## Zn2SnO4 (P4122) with Hf replacing 6.25% of the Zn atoms, i.e. 1.5×10²¹ Hf atoms per cm³, neutral dopant in a periodic supercell, site coordinated by 6 O, undoped r2SCAN lattice parameters, site symmetry 2, without SOC
TASK on r²SCAN geometries results
remark: the same calculation in HSE06 missed its lab check; another form is close in energy, and other methods may prefer it
Fermi level position above the VBM: 4.555 eV
optical band gap widening: 1.663 eV
m*_opt (electrons): 0.662 mₑ
Drude plasma frequency: 2.54 eV

## Si-doped GaAlAs2 (P-4m2, 3.12% of Al sites substituted, 3.4×10²⁰ cm⁻³), non-SOC calculation, ordered alloy host at its undoped r2SCAN lattice constants, periodic neutral impurity array
TASK on r²SCAN geometries results
remark: the same calculation in HSE06 missed its lab check; the sampled k-points may miss some valleys
Fermi level position above the VBM: 2.327 eV
m*_opt (electrons): 0.285 mₑ
Drude plasma frequency: 1.29 eV